Computed values

Calculations on W incorporated on the Zr sublattice in monoclinic zirconia (charge 0, spin 1, about C1 symmetry, nucleus: Zr with 7 O at 2.06 to 2.26 Å, 3.45 Å from the atom with the most spin) with PBEsol on HSE06 geometries (remark: hardly checked against measurements for such a metal; the isotropic part lacks core polarization) yield a b(⁹¹Zr) (axial hf coupling, A∥ = a + 2b) of -0.39 MHz.